Calculated properties

With HSE12s, we obtain for the (10-10) surface of lanthanum vanadium nitride (LaVN<sub>2</sub>) (P3<sub>1</sub>21, trigonal) (6.4 Å slab) a net magnetization of 0.43 μ_B/atom.

With PBEsol, we obtain for magnesium rhodium cobalt antimonide (Mg<sub>2</sub>RhCoSb<sub>2</sub>) (Ibam, orthorhombic) a net magnetization of 0.16 μ_B/atom.